rSCAN gives Sn3Ge5 (Cm) (+3% biaxial strain in the (001) plane, other dimensions held) a DOS near E_F (about ±0.2 eV) of 0.051 states/eV per atom.

vdW-DF-cx predicts that Pt2LaSrP2 (P-3m1, no. 164) has a DOS near E_F (about ±0.2 eV) of 0.219 states/eV per atom.

DFT (PBEsol) gives CuPbBi (F-43m) (at 3 GPa) a DOS near E_F (about ±0.2 eV) of 0.323 states/eV per atom and an average band velocity magnitude at E_F of 6.086 10⁵ m/s.

r²SCAN+D3(BJ)-ATM predicts that Au2IrIn3 (P4/mmm, no. 123) (using the Mg3IrAu2 cell parameters) has a DOS near E_F (about ±0.2 eV) of 0.372 states/eV per atom.

r2SCAN meta-GGA gives NbRh2Al3 (P4/mmm) a DOS near E_F (about ±0.2 eV) of 0.364 states/eV per atom.

r2SCAN meta-GGA predicts that NiAg5 (Cmmm) (+0.75% biaxial strain in the (001) plane) has a DOS near E_F (about ±0.2 eV) of 0.352 states/eV per atom, an E_strain of 0.405 meV atom⁻¹ and an average in-plane stress (σ_xx + σ_yy)/2 (tensile > 0) of 0.525 GPa.

PBEsol+D3 gives AuSnSb (F-43m) a DOS near E_F (about ±0.2 eV) of 0.347 states/eV per atom, an average band velocity magnitude at E_F of 6.580 10⁵ m/s, a Voigt–Reuss–Hill shear modulus of 14.34 GPa, a VRH-averaged elastic modulus E of 40.71 GPa, a second-order elastic constant C11 of 122.4 GPa and a second-order elastic constant C12 of 65.41 GPa.

DFT (PBEsol) predicts that Al4AgRhY2 (Amm2, no. 38) has a DOS near E_F (about ±0.2 eV) of 0.509 states/eV per atom, a Voigt–Reuss–Hill shear modulus of 51.27 GPa, a VRH-averaged elastic modulus E of 130.7 GPa, an isotropic Poisson ratio (VRH) of 0.275, an aggregate compressional wave velocity V_P of 5.485 km s⁻¹ and a transverse acoustic velocity v_T in polycrystalline form of 3.057 km s⁻¹.